When a free-standing (110) slab of polar orthorhombic (Pca21) ZrO2 with 8 cation layers (polar axis along c, 3 O replaced by NH on each surface per 37 Å² cell) is calculated with r2SCAN+rVV10 (remark: not checked against measurements; sensitive to the arrangement of H), the relative change in interlayer spacing from the bulk value for cation layers 1 and 2 (layer 1 at the face with the higher vacuum level) is -1.9 %, the relative change in interlayer spacing from the bulk value for cation layers 2 and 3 (layer 1 at the face with the higher vacuum level) is -1.5 %, the relative change in interlayer spacing from the bulk value for cation layers 3 and 4 (layer 1 at the face with the higher vacuum level) is 3.1 %, the relative change in interlayer spacing from the bulk value for cation layers 4 and 5 (layer 1 at the face with the higher vacuum level) is -1.7 %, the relative change in interlayer spacing from the bulk value for cation layers 5 and 6 (layer 1 at the face with the higher vacuum level) is 3.4 % and the relative change in interlayer spacing from the bulk value for cation layers 6 and 7 (layer 1 at the face with the higher vacuum level) is -2.3 %. When a free-standing (101) film of 5 cation layers cut from tetragonal (P42/nmc) HfO2 (indexed on a 3.6 × 3.6 × 5.2 Å cell, with 3 NH3 taken up on each face per 45 Å² cell) is calculated with r2SCAN+rVV10 (remark: not checked against measurements; it may have no barrier to the lower form; only metastable), the interlayer relaxation between cation layers 1 and 2 relative to the bulk (numbered from the surface, averaged over both faces) is 0.4 % and the interlayer relaxation between cation layers 2 and 3 relative to the bulk (numbered from the surface, averaged over both faces) is 0.4 %. We ran r2SCAN+rVV10 on a free-standing (001) film of 6 cation layers cut from polar orthorhombic (Pca21) Hf0.5Zr0.5O2 (polar axis c, Hf and Zr in alternate planes, with 2 × (O replaced by NH) on each face per 26 Å² cell, faces named by its polarization as cut) (remark: not checked against measurements; the film left that phase as it relaxed, and what it became depends on the search) and found that its interlayer relaxation between cation layers 1 and 2 relative to the bulk (numbered from the positive polar surface) is 0.5 %, its interlayer relaxation between cation layers 2 and 3 relative to the bulk (numbered from the positive polar surface) is 4.1 %, its interlayer relaxation between cation layers 3 and 4 relative to the bulk (numbered from the positive polar surface) is 3.7 %, its interlayer relaxation between cation layers 4 and 5 relative to the bulk (numbered from the positive polar surface) is 4.1 % and its interlayer relaxation between cation layers 5 and 6 relative to the bulk (numbered from the positive polar surface) is 0.5 %. When a theta-Al2O3 (-201) slab model (space group C2/m, 8 cation layers, no substrate) (indices in the a, b, c = 11.8, 2.9, 5.6 Å setting, adsorbate-free) is calculated with r2SCAN+rVV10 (remark: this method missed its lab check), the interlayer relaxation between cation layers 1 and 2 relative to the bulk (numbered from the surface, averaged over both faces) is -9.0 %, the interlayer relaxation between cation layers 2 and 3 relative to the bulk (numbered from the surface, averaged over both faces) is 0.6 %, the interlayer relaxation between cation layers 3 and 4 relative to the bulk (numbered from the surface, averaged over both faces) is -1.2 % and the interlayer relaxation between cation layers 4 and 5 relative to the bulk (numbered from the surface, averaged over both faces) is 0.4 %. When a (100)-cut slab of alpha-PbO2-type TiO2 (Pbcn) with 6 cationic layers and vacuum on both sides (indices in the a, b, c = 4.5, 5.5, 4.9 Å setting, adsorbate-free) is calculated with r2SCAN+rVV10 (remark: this method missed its lab check), the interlayer relaxation between cation layers 1 and 2 relative to the bulk (numbered from the surface, averaged over both faces) is -1.3 %, the interlayer relaxation between cation layers 2 and 3 relative to the bulk (numbered from the surface, averaged over both faces) is -0.5 % and the interlayer relaxation between cation layers 3 and 4 relative to the bulk (numbered from the surface, averaged over both faces) is -0.2 %.